{"formula": "the gas-phase ligand exchange HfH3I + BH3 → HfH4 + BH2I", "xc": "ωB97X-D3(BJ)", "r_Hf–H (new bond in product 1) [Å]": 1.85, "MBO of the newly formed Hf–H bond in product 1": 0.96, "q_Hirshfeld(Hf) in product 1 [e]": 0.76, "length of the new boron–iodine bond in the second reaction product [Å]": 2.10, "BO_Mayer(B–I) of the new bond in product 2": 1.36, "Hirshfeld charge of the boron atom in the second product [e]": 0.12}